Simulation summary

Zr2Ti3Cu2 [R3m] by r²SCAN → dNN(Ti–Cu) 2.47 Å, dNN(Zr–Cu) 2.77 Å
Mg2Pt3Al [P-3m1] by r²SCAN → dNN(Mg–Pt) 2.65 Å, dNN(Pt–Al) 2.67 Å
Ni7RhPt2 [P-1] by r²SCAN → nearest-neighbour Ni–Ni distance 2.49 Å, dNN(Ni–Pt) 2.49 Å, dNN(Ni–Rh) 2.56 Å
Ag2ZnGa3 [Pmm2] by r²SCAN → dNN(Zn–Ga) 2.64 Å, nearest-neighbour Ga–Ga distance 2.68 Å, dNN(Ag–Zn) 2.77 Å, dNN(Ag–Ga) 2.78 Å
Sr4Ce3PaN8 [R-3m] by r²SCAN → dNN(Pa–N) 2.36 Å, dNN(Ce–N) 2.44 Å, dNN(Sr–N) 2.71 Å
Na3Nd2TmTe6 [C2/m] by r2SCAN+rVV10 → dNN(Tm–Te) 3.06 Å, dNN(Nd–Te) 3.16 Å, dNN(Na–Te) 3.19 Å
Hf5N4 [I4/m] by r²SCAN → dNN(Hf–N) 2.20 Å
Ca6SnGe2 [Immm] by r²SCAN → nearest-neighbour Ge–Ge distance 2.58 Å, dNN(Ca–Ge) 2.97 Å, dNN(Ca–Sn) 3.28 Å
PrSbO4 [P2_1/c] by r²SCAN → dNN(Sb–O) 1.92 Å, dNN(Pr–O) 2.37 Å
La4RhInGe4 [C2/m] by r²SCAN → dNN(Rh–Ge) 2.55 Å, nearest-neighbour Ge–Ge distance 2.63 Å, dNN(In–Ge) 3.02 Å, dNN(La–Ge) 3.06 Å
Ti3Nb2Pt [Cmmm] by r²SCAN → dNN(Ti–Nb) 2.74 Å, dNN(Ti–Pt) 2.74 Å
thallium borohydride (TlBH4) [F-43m] by r²SCAN → dNN(B–H) 1.23 Å, dNN(Tl–H) 2.86 Å